{"formula": "monoclinic Rb3MnO3", "sg": "#14", "xc": "derived from the RPA on the spins' coupling (on r2SCAN+U's orbitals)", "E_FM − E_AFM for the lowest antiparallel configuration (RPA) [meV per magnetic atom]": 38}
{"formula": "Dy2NiMnO6 double perovskite", "xc": "derived from the RPA on the spins' coupling (on r2SCAN+U's orbitals)", "E_FM − E_AFM for the lowest antiparallel configuration (RPA) [meV per magnetic atom]": -6}
{"formula": "ilmenite-type ZnMnO3", "xc": "derived from the RPA on the spins' coupling (on r2SCAN+U's orbitals)", "remark": "too small to rank the orders", "E_FM − E_AFM for the lowest antiparallel configuration (RPA) [meV per magnetic atom]": -2}
{"formula": "CrUO4", "sg": "Pbcn", "xc": "derived from the RPA on the spins' coupling (on r2SCAN+U's orbitals)", "remark": "too small to rank the orders", "E_FM − E_AFM for the lowest antiparallel configuration (RPA) [meV per magnetic atom]": -2}